Calculations on Mg4CdZnO6 [P-3m1, trigonal] with r2SCAN yield a reflectance at 589 nm of 9.956 %, an index of refraction at 589 nm of 1.922, an imaginary refractive index (589 nm) of 0.000, an index of refraction at 193 nm of 1.982 and an imaginary refractive index (193 nm) of 0.448.
With optPBE-vdW, we obtain for SnZnSe2 [Pmmn, orthorhombic] a reflectance at 589 nm of 47.42 %, an index of refraction at 589 nm of 3.976, an index of refraction at 193 nm of 1.552 and an imaginary refractive index (193 nm) of 1.732.
Calculations on RbIO3 [Pmn2_1, orthorhombic] with G0W0+BSE yield a reflectance at 589 nm of 11.96 % and an index of refraction at 589 nm of 2.058.
Calculations on B2 RhAl [Pm-3m, cubic] with PBEsol yield a reflectance at 589 nm of 45.77 %, an index of refraction at 589 nm of 2.885, an imaginary refractive index (589 nm) of 2.487 and an imaginary refractive index (193 nm) of 1.801.